BaTiO$_3$-based perovskite alloy with 2 Na on the Ba sublattice and 2 Nb on the Ti sublattice per 8 formula units, 1 SQS cell, stress = 0 by HSE06 on r2SCAN+rVV10 geometries (remark: not checked against measurements) → E$_{form}$ from 0.75 perovskite-type BaTiO$_3$ and 0.25 perovskite-type NaNbO$_3$ 60.7 meV per formula unit